| Crystal | Symmetry | System | Theory | Shortest manganese-copper distance [Å] | Displacement of Mn from the ideal lattice site [Å] | Coordination number of Mn | Trace of the relaxation volume tensor [Å³] | Lowest eigenvalue of the elastic dipole tensor [eV] | Intermediate principal value of the double-force tensor [eV] |
|---|---|---|---|---|---|---|---|---|---|
| CuAl2 | I4/mcm | Mn on Cu's site, θ phase structure, 96-site supercell | DFT (r2SCAN) | 2.42 | 0.00 | 10 | 2.9 | 1.9 | 1.9 |